Computed values

- gaseous PdF(hfac), name: fluoro(hexafluoroacetylacetonato)palladium: ωB97M-V//ωB97X-D3(BJ) (remark: not checked against measurements) vertical IP 10.25 eV, adiabatic ionization energy 9.87 eV, vertical electron affinity 2.58 eV, AEA 3.33 eV
- gaseous TiCl3(Me-amd), name: trichloro(N,N'-dimethylacetamidinato)titanium: ωB97M-V//ωB97X-D3(BJ) (remark: not checked against measurements) vertical IP 8.76 eV, adiabatic ionization energy 8.19 eV, vertical electron affinity 1.77 eV, AEA 2.35 eV, vertical photodetachment energy of the anion 2.82 eV
- gaseous PtCl2(PMe3), name: dichloro(trimethylphosphine)platinum: ωB97M-V//ωB97X-D3(BJ) (remark: not checked against measurements) vertical IP 8.38 eV, adiabatic ionization energy 8.14 eV, vertical electron affinity 1.10 eV, AEA 1.66 eV, vertical photodetachment energy of the anion 2.83 eV
- gaseous MgCl(NiPr2), name: chloro(diisopropylamido)magnesium: B2GP-PLYP-D3(BJ)//ωB97X-D3(BJ) (remark: not checked against measurements) vertical IP 7.56 eV, adiabatic ionization energy 7.30 eV, AEA 0.50 eV, vertical photodetachment energy of the anion 1.46 eV
- gaseous SbCl2(NEtMe), name: dichloro(ethylmethylamido)antimony: ωB97M-V//ωB97X-D3(BJ) (remark: not checked against measurements) vertical IP 8.67 eV, AEA 1.48 eV, vertical photodetachment energy of the anion 2.97 eV
- gaseous CrO2(NMe2)2, name: bis(dimethylamido)dioxochromium: ωB97M-V//ωB97X-D3(BJ) (remark: not checked against measurements; the double hybrid and the other functionals disagree; spin-contaminated) vertical IP 7.85 eV, adiabatic ionization energy 7.48 eV
- gaseous Sb(NEtMe)2(OH), name: bis(ethylmethylamido)(hydroxo)antimony: ωB97M-V//ωB97X-D3(BJ) (remark: not checked against measurements) vertical IP 7.83 eV, adiabatic ionization energy 7.17 eV
- gaseous Fe(CO)(NO)2, name: carbonyldinitrosyliron: CCSD(T)//ωB97X-D3(BJ) (remark: not checked against measurements) vertical IP 7.76 eV, adiabatic ionization energy 7.44 eV, vertical electron affinity 1.35 eV, AEA 1.66 eV, vertical photodetachment energy of the anion 1.67 eV
- gaseous WCl5(NEt2), name: pentachloro(diethylamido)tungsten: B2GP-PLYP-D3(BJ)//ωB97X-D3(BJ) (remark: not checked against measurements) vertical IP 9.52 eV, vertical electron affinity 3.17 eV, AEA 3.38 eV, vertical photodetachment energy of the anion 3.45 eV